Calculated properties

compound  space group  method  remark  elastic constant C44 [GPa]
A7 P  R-3m  LDA  doubtful: differences from other cells or methods may come from unequal k-meshes, smearings or other settings  105.2
MgSiN2  P3m1  PBE  -  58.85